Task: estimate the HISS result for the (100) surface of TiTa2Nb2 (C2/m) (20.0 Å film) (remark: doubtful: it includes the strain energy of another functional's geometry).
Answer: E_surf 3.07 J m-2

Q: What does HSE06 give for RuC2 (Pmmn, orthorhombic)?
A: The elastic Debye temperature θ_D is 717.6 K.

Task: estimate the MS0 result for a neutral Ge-site vacancy (site 5 of 7) in Sn3Ge7Si2 (Cm, monoclinic) (periodic cell with 36 atoms).
Answer: electronic density of states near the Fermi level (within about 0.4 eV) 0.179 states/eV per atom

Q: What does PET-OMat-S (machine-learned potential) give for ordered Y2Fe2In0.5Ga0.5 (C2/m, monoclinic)?
A: The cell volume per atom is 20.3 Å³/atom.

Task: estimate the r2SCAN result for Hf3Ti2VN6 (P3m1, trigonal).
Answer: electronic density of states near the Fermi level (within about 0.4 eV) 0.450 states/eV per atom

Task: estimate the r²SCAN+SOC result for VW4Ge2Si8 (Fmm2, orthorhombic).
Answer: electronic density of states near the Fermi level (within about 0.4 eV) 0.230 states/eV per atom

Task: estimate the HSE06 result for a neutral Ca-on-Co antisite in Ca3CoRhO6 (R-3c) (44-atom cell).
Answer: electronic density of states near the Fermi level (within about 0.4 eV) 0.177 states/eV per atom, spin polarisation of the electronic states near the Fermi level -42.18 %, total magnetic moment per cell 13 μB and largest atomic spin magnetic moment 3.080 μB

Task: estimate the vdW-DF-cx result for a S atom occupying an O lattice site in Sr3CaIrO6 (R-3c, rhombohedral) (substituted fraction x = 1/24) (remark: doubtful: it includes the strain energy of another functional's geometry).
Answer: substitution energy E_sub 2.79 eV

Task: estimate the vdW-DF2 result for the (010) face of Cd2HgS3 (Cmc21, orthorhombic) (3.6 Å thick).
Answer: CBM depth below vacuum 4.04 eV

Task: estimate the r2SCAN result for a Zn atom occupying a Ni lattice site in Ti3Ni (Pm-3n, cubic) (substituted fraction x = 1/8).
Answer: electronic density of states near the Fermi level (within about 0.4 eV) 1.201 states/eV per atom

Q: What does r²SCAN+SOC give for the (010) face of Sc5SeS5 (P-1, triclinic) (16.4 Å thick)?
A: The electronic density of states near the Fermi level (within about 0.2 eV) is 0.362 states/eV per atom.

Task: estimate the r²SCAN+rVV10 result for a 2D form of germanium monoxide (Imm2, orthorhombic) (4-layer stack).
Answer: nearest-neighbor distance averaged over all atoms 1.933 Å, distance between the outermost atomic planes 21.78 Å and average spacing between adjacent layers 6.488 Å